First-principles data

At the LDA level, Pb2HfTiO6 (P4mm, no. 99) (biaxial ε_∥ = -1.5%, (001) plane) shows a volume per atom of 13 Å³/atom.